First-principles data

According to PBEsol, SnSi (F-43m) has a calculated smallest direct gap of 0.628 eV.
At the PBE level, trigonal Cd1 Hg1 S4 Zn2 (No. 156) ((0001) biaxial strain, ε = -1.2%) shows a volume of 23 Å³/atom.
At the GFN1-xTB (tight binding) level, monoclinic Al1 Ga3 O6 (No. 8) (uniaxial strain ∥ [010]: -2%) shows a volume of 11 Å³/atom.
At the SevenNet-0 (machine-learned potential) level, orthorhombic Al3 As2 B1 Sb2 (No. 25) shows a shear modulus (Hill average) of 25.85 GPa and a Young's modulus (Hill average) of 68.76 GPa.
At the PBE level, SnGeSiN4 (Pm) shows a shortest distance from Sn to its first shell of neighbours of 1.995 Å and a longest distance from Sn to its first shell of neighbours of 2.106 Å.
According to rVV10, HfMoTe4 (Pm) (on the lattice of WMoTe4) has a mean distance to the nearest neighbour of 2.819 Å and a mean distance from the Hf site to its 8 nearest neighbours of 3.044 Å.
At the PBEsol level, trigonal As1 I1 Mg2 (No. 156) ((10-10) biaxial strain, ε = -1.5%) shows a lattice constant c of 7.072 Å, a density of 4.030 g/cm³, a mean distance to the nearest neighbour of 2.668 Å, a shortest distance from I to its first shell of neighbours of 2.795 Å, a longest distance from I to its first shell of neighbours of 3.069 Å and a strain normal to the (10-10) plane of 0.858 %.
At the r2SCAN level, trigonal Mg1 O2 Zn1 (No. 156) shows a formation energy of -2.3 eV/atom.